Calculated properties

1. rutile GeO$_{2}$, vacancy-N pair (V$_{\mathrm{O}}$–N$_{\mathrm{O}}$), charge 0, spin 1/2, about C2v symmetry, nucleus: Ge with 5 O at 1.83 to 1.87 Å, with the most spin: PBEsol on HSE06 geometries (remark: this charge is never the stable one; the isotropic part lacks core polarization) isotropic ⁷³Ge hyperfine coupling a -144 MHz, axial ⁷³Ge hyperfine coupling b (A∥ = a + 2b) -3.95 MHz
2. vitreous Zn$_{2}$SiO$_{4}$, reaction Si-O + NH3 → Si-NH2 + H-O of one molecule with one Si-O bond, lowest value found among bonds of this type: PBE0-D3(BJ) on r2SCAN+rVV10 geometries (remark: barely checked against measurements; a learned potential made the glass; probably about 0.2 eV too low, to judge by coupled cluster on molecules; the search is unsure in glasses with a metal; includes a lasting rearrangement of the glass) transition-state energy (relative to the free gas and the empty glass) 0.23 eV
3. monoclinic HfO2 in P21/c, vacancy of O next to a vacancy of O, on the O site with 4 Hf neighbours at a mean 2.20 Å and the O site with 4 Hf neighbours at a mean 2.20 Å, net spin 1 μB at charge -1 and 0 μB at charge -2: r²SCAN (remark: the spin is unsure; such values missed their lab check) relaxation energy (charge -1, from the geometry of charge -2) 0.56 eV, Huang Rhys factor (charge -1, from the geometry of charge -2) 13, effective phonon energy (charge -1, along the -1/-2 configuration coordinate) 28 meV, relaxation energy (charge -2, from the geometry of charge -1) 0.51 eV, Huang Rhys factor (charge -2, from the geometry of charge -1) 12, effective phonon energy (charge -2, along the -1/-2 configuration coordinate) 27 meV
4. bare (010) facet of β-phase Ga$_{2}$O$_{3}$, band of the antisymmetric C-H stretch of CH3 bonded to N (the higher in wavenumber of 2 such; 2 modes per cell) at the reacting site after the step SiMe3(NMe2) → SiMe3* + NMe2*, cell area 1.4 nm²: rev-vdW-DF2 (remark: not checked against measurements; the product may have lower forms) infrared intensity (per cell, field normal to the surface) 5.7 km/mol
5. zinc-blende SiGe in F-43m, Zn on Si's site, an ordered alloy, net spin 1 μB at charge -1 and 0 μB at charge -2: DD-r2SCAN mass-weighted displacement ΔQ between the charge states (-1/-2) 1.49 amu^½ Å, largest displacement of an atom between the charge states (-1/-2) 0.06 Å
6. rhombohedral LaAlO$_{3}$, H-Mg pair (H$_{\mathrm{i}}$–Mg$_{\mathrm{Al}}$), charge -2, atom: Al with 6 O at 1.83 to 1.93 Å, 2.8 Å from the defect: r2SCAN ΔSCF (remark: such values missed their lab check, which had only other elements) core-level Al 2p binding-energy shift (relative to the perfect crystal) -0.37 eV, initial-state part of the Al 2p shift (relative to the perfect crystal) -0.35 eV, final-state (screening) part of the Al 2p shift (relative to the perfect crystal) -0.02 eV
7. reaction Ni(CH2CHCH2)(Cp)* → Ni(cyclo[CCHCHCHCH])(CH2CHCH2)* + H* on Al/Ni-terminated NiAl(110) precovered with 12.8 Al per nm², surface cell area 0.94 nm²: harmonic transition-state theory on RPBE//rev-vdW-DF2 (remark: the surface itself rearranges; a lower path, on which other bonds change too, may exist) log10 of the forward rate constant in s⁻¹ (200 °C) -9.1, log10 of the forward rate constant in s⁻¹ (300 °C) -5.3, log10 of the forward rate constant in s⁻¹ (400 °C) -2.6, log10 of the reaction probability per collision from the gas (300 °C) -17.7
8. bare, unpassivated ($\bar{1}$11) surface of the monoclinic polymorph of ZrO$_{2}$, F atom (bonded to Zr of the surface) of reacted SF4 (split into F3S (on O and Zr) and F (on Zr)), surface concentration Γ = 0.75 nm⁻²: HSE06 ΔSCF on r2SCAN+rVV10 geometries (remark: its lab check passed, but had no case like this; other products may be lower) core-level F 1s binding energy (from the vacuum level of the adsorbate-free surface, calibrated to one measured line) 689.04 eV